formula & system & functional & remark & calculated mean position of the lowest impurity band in the minority spin channel within the gap above E$_{VBM}$ [eV] & calculated low-energy edge of the first minority-channel impurity band in the forbidden gap, referenced to the valence band edge [eV] & calculated E$_{top}$ − E$_{VBM}$ of the lowest minority-spin in-gap impurity band [eV] & fractional occupancy of the lowest in-gap impurity band in the minority spin channel [%] & PDOS weight on Tl of the lowest minority-spin in-gap impurity state [%] & contribution from atoms neighbouring the Tl impurity to the lowest-lying minority-spin defect band in the gap [%] \\
\hline
4H-SiC (space group P6₃mc) in which Tl replaces 2.78% of the C atoms (1.3×10²¹ cm⁻³) & periodic supercell, dopant charge state q = 0, h site next to 4 Si, undoped r2SCAN cell parameters, site point group 3m, SOC not included & DFT-r2SCAN & not checked against measurements; another form is close in energy, and other methods may prefer it & 1.28 & 1.16 & 1.35 & 100 & 31 & 26 \\